Computed values

Task: estimate the r2SCAN+rVV10 result for LaICl3 (P21/m, no. 11).
Answer: magnetic moment 0.0 μB per atom

Task: estimate the r²SCAN result for Mn2CrN4 (Fd-3m, no. 227).
Answer: magnetic moment 1.1 μB per atom

Q: What does r²SCAN give for Tl2CdSnTe4 (I-42m, no. 121)?
A: The magnetic moment is 0.0 μB per atom.

Task: estimate the GGA-PBE result for CsPrCdTe3 (Cmcm, no. 63) (remark: 4f moments left out).
Answer: magnetic moment 0.0 μB per atom

Q: What does r2SCAN+rVV10 give for KClF2 (I4/mcm, no. 140)?
A: The magnetic moment is 0.0 μB per atom.

Q: What does GGA-PBE give for TaW2 (C2/m, no. 12)?
A: The magnetic moment is 0.0 μB per atom.

Q: What does r²SCAN give for Li5Mn3Sb4 (I-42m)?
A: The magnetic moment is 1.2 μB per atom.

Task: estimate the r²SCAN result for NaZnAlAs2 (I-4m2, no. 119).
Answer: magnetic moment 0.0 μB per atom

Task: estimate the r²SCAN result for CaNiSi3 (Cmmm, no. 65).
Answer: magnetic moment 0.0 μB per atom

Task: estimate the r²SCAN result for Ti6BiSb (Pm-3, no. 200).
Answer: magnetic moment 0.6 μB per atom

Q: What does r²SCAN give for RbKLaTaO5 (P4/nmm, no. 129)?
A: The magnetic moment is 0.0 μB per atom.

Task: estimate the r2SCAN+rVV10 result for CsThBrCl4 (Pnma).
Answer: magnetic moment 0.0 μB per atom

Q: What does r²SCAN give for VFeCo2 (P4/mmm, no. 123)?
A: The magnetic moment is 1.7 μB per atom.

Task: estimate the r2SCAN+rVV10 result for Mn3Se2Br2 (Imma, no. 74).
Answer: magnetic moment 0.7 μB per atom

Task: estimate the r²SCAN result for K2MgSiS4 (C2, no. 5).
Answer: magnetic moment 0.0 μB per atom

Q: What does r2SCAN+rVV10 give for Ga3IrSe3 (Pmn21, no. 31)?
A: The magnetic moment is 0.0 μB per atom.

Task: estimate the GGA-PBE result for Cs2NaCrBr6 (Fm-3m).
Answer: magnetic moment 0.0 μB per atom

Q: What does r2SCAN+U give for Mg4CoO5 (I4/m, no. 87)?
A: The magnetic moment is 0.0 μB per atom.

Q: What does GGA-PBE give for LiCu3HfSe4 (P-43m, no. 215)?
A: The magnetic moment is 0.0 μB per atom.

Task: estimate the r2SCAN+rVV10 result for GdZnAlTe4 (Pnma, no. 62) (remark: the magnetic order is undecided).
Answer: magnetic moment 0.0 μB per atom

Q: What does r2SCAN+rVV10 give for YFeBr (P-3m1, no. 164) (remark: the magnetic order is undecided)?
A: The magnetic moment is 0.4 μB per atom.

Task: estimate the r²SCAN result for Th3Zr2Pt5Sn5 (C2, no. 5).
Answer: magnetic moment 0.0 μB per atom

Q: What does r2SCAN+rVV10 give for Ca2La2O2S3 (R-3m, no. 166)?
A: The magnetic moment is 0.0 μB per atom.

Task: estimate the r²SCAN result for ZrMnFeIr5 (I4mm, no. 107).
Answer: magnetic moment 0.0 μB per atom